DFT results

crystal; symmetry; method; result
trigonal BaSn₂; P3̄m1; r²SCAN; "rms displacement along one axis at 0 K (Ba) 0.044 Å; rms displacement along one axis at 0 K (Sn) 0.042 Å"
rhombohedral Ag₂PtF₆; R3̄; r2SCAN+rVV10; "rms displacement along one axis at 0 K (Ag) 0.050 Å; rms displacement along one axis at 0 K (Pt) 0.034 Å; rms displacement along one axis at 0 K (F) 0.067 Å"